Calculated properties

| compound | space group | system | theory | remark | result |
|---|---|---|---|---|---|
| SiO₂ (amorphous) | - | reaction Si-O + CH3OH → Si-OCH3 + H-O of one molecule with one Si-O bond, scissile bond of 1.62 Å chosen to give a low-energy product, attacked Si center 4-fold coordinated by O, departing O 2-fold by Si with a bond angle of 143° | r2SCAN+rVV10 | a learned potential made the glass | zero-point correction ΔE_ZPE for the intact molecule adjacent to the bond before reaction (vs. isolated molecule and pristine glass) 0.07 eV; zero-point energy correction to the transition-state energy relative to the free gas and the empty glass -0.04 eV; zero-point contribution to the energy of reaction (referenced to the isolated molecule and pristine glass) 0.05 eV |
| the gas-phase dissociative ionization e⁻ + HfCl4(NH3) → HfCl4⁺ + NH3 + 2 e⁻ | - | - | PBE0-D3(BJ)//ωB97X-D3(BJ) | not checked against measurements | thermodynamic energy threshold E_thr at 0 K 12.18 eV |
| MoF₆ on Si₀.₅Ge₀.₅(100)-(2×1):H, one H on every dimer atom | - | coverage 0.82 per nm², reacted: split into MoF4 (on Si) and 2 × F (on Si), 2 Mo-F bonds opened | HSE06-D3//r2SCAN+rVV10 | not checked against measurements; one random arrangement of the alloy; other products may be lower | ΔE_ads, reactive, from the gas phase (exothermic < 0) -2.48 eV |
| amorphous indium gallium zinc oxide with an atomic ratio of In:Ga:Zn = 4:1:1 | - | O atom (bonded to 1 In, 2 Ga and 1 Zn; 2.68 Å from the defect) at interstitial H (charge +1; as a hydroxyl; nearest metals Ga at 2.4 Å, In at 2.7 Å, In at 2.7 Å, Ga at 2.9 Å and Ga at 3.1 Å) | LAK on r2SCAN geometries | such values missed their lab check; a learned potential made the glass | ¹⁷O quadrupole coupling C_Q (eQV_zz/h) 3.90 MHz |
| transition state for diffusion of N into the ferromagnetic Co(0001) surface | - | N coverage 2.1 atoms/nm², between the most stable surface site and the most stable subsurface site up to 2.15 Å deep | rev-vdW-DF2 | - | largest atomic displacement in the host lattice 0.28 Å; host strain energy E_strain 1.02 eV |
| one fluorine atom introduced into the amorphous Ti₃₅Si₂₂N₄₃ structure | - | in one cell, at the highest saddle of the easiest endless path, with nearby atoms Si 1.76, Ti 1.98, N 2.30 Å away | r2SCAN meta-GGA | a learned potential made the glass | q_Bader(F) -0.91 e; approximate volume change per added F atom 8.8 Å3; change in the cell's magnetic moment on adding F -0.69 μB; largest displacement of any host atom (here N) 0.28 Å |
| CO adsorbed on bare Si(100), with buckled dimers (p(2×2)) | - | coverage 0.85 per nm², intact | r2SCAN+rVV10 | - | shortest C-Si bond length between adsorbate and surface 1.85 Å; largest change in C-O bond length on adsorption 0.011 Å |
| hydrogenated amorphous silicon carbonitride (SiCN:H) with 39% H (modelled as Si36N22C28H54) | - | reaction Si-C + CH3OH → Si-OCH3 + H-C of one molecule with one Si-C bond, at one 1.89 Å bond picked as typical, with the attacked Si bonded to 3 N and 1 C, and the leaving C to 2 H and 2 Si at angles of 107°, 110° and 115° to the bond, before the molecule comes | r2SCAN+rVV10 | the glass is a bond-switching model | net Bader charge of the silicon atom under attack 3.00 e; Bader effective charge of the departing C atom -1.45 e |
| B2 PdCu | - | monocrystalline, zero surface specularity, mean over crystallographic orientations | PBEsol + a Boltzmann size-effect model | not checked against measurements; its bulk resistivity comes from a calculation that missed its lab check | resistivity at 295 K for a film thickness of 5 nm 13.1 μΩ·cm; resistivity at 295 K for a film thickness of 10 nm 9.06 μΩ·cm; resistivity at 295 K for a film thickness of 20 nm 6.79 μΩ·cm; resistivity at 295 K for a film thickness of 50 nm 5.32 μΩ·cm |
| Cu_Rh at the Σ3 (111)[11̄0] STGB in CsCl-type RhAl | - | solute at the Rh site with the most free volume, 1 atom per 0.61 nm² | r2SCAN meta-GGA | not checked against measurements | segregation energy E_seg (zero: solute substituting in bulk RhAl, negative: bound) -0.29 eV |
| reaction Co(CH3CH(CH3)NCHCNCH(CH3)CH3)(iPr-dad)* → Co(iPr-dad)* + CH3CH(CH3)NCHCNCH(CH3)CH3* on Si-terminated CoSi2(111) | - | iPr-dad: 1,4-diisopropyl-1,4-diazabutadiene | harmonic transition-state theory on r2SCAN+rVV10//rev-vdW-DF2 | the same calculation in rev-vdW-DF2 missed its lab check on barriers; close to its periodic image, so may depend on the cell's size; the barrier may be too low, as DFT didn't follow the whole path; the barrier may be far too high, as the path may not begin at the reactant's lowest pose; DFT didn't follow the whole path | log10 of the forward rate coefficient in s⁻¹ at 200 °C 3.2; log10 of the forward rate coefficient in s⁻¹ at 300 °C 4.9; log10 of the forward rate coefficient in s⁻¹ at 400 °C 6.1 |
| IGZO (ZnInGaO₄) | R3m, rhombohedral | Pt incorporated on the Zn sublattice (Pt_Zn) | DD-RSH-CAM | - | ZPL of the conduction-band-to-defect transition (initial charge state +2) 2.31 eV; relaxation energy for electron capture in charge state +2 1.18 eV; avg. phonon energy (e⁻ capture at q = +2) 65 meV; Huang–Rhys factor (lower bound) for electron capture in the +2 charge state 18.0; classical electron capture barrier ΔE_b (initial charge +2) 0.27 eV; PL peak position for radiative electron capture by the +2 charge state 1.13 eV |
| reaction HfOBr₂(g) → HfOBr(g) + Br(g) | - | - | r2SCAN-D4//ωB97X-D3(BJ) | not checked against measurements | BDE at 0 K 4.35 eV |
| solid Ru(C5H4Me)(CO)2Cl | - | molecular solid crystallizing in P21/c, primitive cell containing 4 formula units | r2SCAN-D4//rev-vdW-DF2 | the same calculation in rev-vdW-DF2 missed its lab check on differences between like compounds; melting and decomposition are ignored; this method overstates metal-organics' vapor pressures, on average over tenfold | log10(p_vap/Pa) at 25 °C -0.6; log10(p_vap/Pa) at 50 °C 0.7; log10(p_vap/Pa) at 100 °C 2.6; log10(p_vap/Pa) at 150 °C 4.1; equilibrium sublimation temperature at p = 1 Torr 358 K |
| gaseous Sc(SiMe3)Cl2 | - | name: dichloro(trimethylsilyl)scandium | binary-encounter-Bethe (BEB) theory on Hartree-Fock orbitals with an ωB97M-V threshold | not checked against measurements; Hartree-Fock's electronic state may differ from DFT's | Maxwellian EII rate coefficient at kT_e = 2 eV 6.7e-16 m³/s; Maxwellian EII rate coefficient at kT_e = 3 eV 4.9e-15 m³/s; Maxwellian EII rate coefficient at kT_e = 5 eV 3.1e-14 m³/s; Maxwellian EII rate coefficient at kT_e = 10 eV 1.6e-13 m³/s |
| gaseous Co(CO)2⁻ | - | singlet, anion of: dicarbonylcobalt | B2GP-PLYP-D3(BJ)//ωB97X-D3(BJ) | a ground state's spin is unsure | ΔE(singlet → triplet) excluding zero-point energy -0.11 eV |